Simulation summary

r²SCAN+rVV10 on r²SCAN geometries run on Si(100)-(2×1) with H-saturated dimers (1 H on each dimer Si), one impact of a neutral 50 eV Ar atom, incident at 75° from the normal, on a line that passes 1.61 Å from H 1.4 Å above the top and 0.75 Å from H 1.4 Å above the top, slab at 0 K (remark: not checked against measurements; one trajectory, not a mean) finished: lasting energy change (of the relaxed slab and whatever left it, at rest, over the untouched slab and the free projectile) = 2.80 eV
r²SCAN+rVV10 on r²SCAN geometries run on bare Cu(110), one impact of a neutral 25 eV Ar atom, incident along the normal, on a line that passes 1.25 Å from Cu at the top and 1.01 Å from Cu 1.1 Å below the top, slab at 0 K (remark: not checked against measurements; one trajectory, not a mean) finished: lasting energy change (of the relaxed slab and whatever left it, at rest, over the untouched slab and the free projectile) = 0.95 eV
r²SCAN+rVV10 on r²SCAN geometries run on bare amorphous Al2O3, one impact of a neutral 25 eV Ar atom, normal incidence, impact line 0.79 Å from an O atom 0.6 Å below the top and 0.88 Å from an Al atom 1.2 Å below the top, slab at 0 K (remark: not checked against measurements; one trajectory, not a mean; a learned potential made the glass) finished: lasting energy change (of the relaxed slab and whatever left it, at rest, over the untouched slab and the free projectile) = 1.39 eV
DFT-r2SCAN run on surface-fluorinated monoclinic HfO2(-111) (F areal density 18.3 nm⁻²), one impact of a neutral 75 eV Ar atom, normal incidence, aimed 0.1 Å from the highest atom (F), path passing 0.08 Å from F 1.8 Å above the top and 0.69 Å from Hf at the top, slab at 0 K (remark: not checked against measurements; one trajectory, not a mean) finished: lasting energy change (of the relaxed slab and whatever left it, at rest, over the untouched slab and the free projectile) = 8.16 eV
r²SCAN+rVV10 on r²SCAN geometries run on free monolayer of h-BN, one impact of a neutral 25 eV F atom, incident along the normal, on a line that passes 0.71 Å from B at the top and 0.73 Å from N at the top, slab at 0 K (remark: not checked against measurements; one trajectory, not a mean) finished: lasting energy change (of the relaxed slab holding the F and whatever left it, at rest, over the untouched slab and the free projectile) = -1.47 eV
DFT-r2SCAN run on α-quartz SiO2(0001) with 9.7 geminal silanols per nm², after adding 2.8 HF per nm², one impact of a neutral 25 eV Ar atom, incident along the normal, aimed at a point 0.1 Å from the highest Si atom, on a line that passes 1.57 Å from H 1.6 Å above the top and 1.78 Å from O 1.6 Å above the top, slab at 0 K (remark: not checked against measurements; one trajectory, not a mean) finished: lasting energy change (of the relaxed slab and whatever left it, at rest, over the untouched slab and the free projectile) = 1.22 eV
PBEsol on r²SCAN geometries run on amorphous Si3N4 with NH2 and NH (rearranged configuration), one impact of a neutral 25 eV O atom, normal incidence, impact line 1.12 Å from a N atom 4.2 Å below the top and 0.41 Å from a Si atom 5.2 Å below the top, slab at 0 K (remark: not checked against measurements; one trajectory, not a mean; a learned potential made the glass) finished: lasting energy change (of the relaxed slab holding the O and whatever left it, at rest, over the untouched slab and the free projectile) = -2.46 eV
r²SCAN+rVV10 on r²SCAN geometries run on GaN(0001) partially Cl-terminated, 3 Cl to every 4 top-layer Ga, one impact of a neutral 25 eV Kr atom, normal incidence, impact parameter 1.42 Å to Cl (1.8 Å above the top) and 0.16 Å to Ga (0.1 Å below the top), slab at 0 K (remark: not checked against measurements; one trajectory, not a mean; too near zero to tell its sign) finished: lasting energy change (of the relaxed slab and whatever left it, at rest, over the untouched slab and the free projectile) = 0.02 eV
DFT-r2SCAN run on TiN(100) surface without adsorbates, one impact of a neutral 50 eV Ar atom, incident along the normal, aimed at a point 0.1 Å from the highest Ti atom, on a line that passes 0.10 Å from Ti 0.2 Å below the top and 0.10 Å from N 2.2 Å below the top, slab at 0 K (remark: not checked against measurements; one trajectory, not a mean) finished: lasting energy change (of the relaxed slab and whatever left it, at rest, over the untouched slab and the free projectile) = 11.82 eV
RPBE on r²SCAN geometries run on 1L-WSe2, one impact of a neutral 35 eV Ar atom, normal incidence, impact parameter 0.51 Å to a topmost Se and 1.48 Å to W at 1.7 Å below the top, T = 0 K (remark: not checked against measurements; a longer run might end differently; one trajectory, not a mean) finished: lasting energy change (of the relaxed slab and whatever left it, at rest, over the untouched slab and the free projectile) = 4.53 eV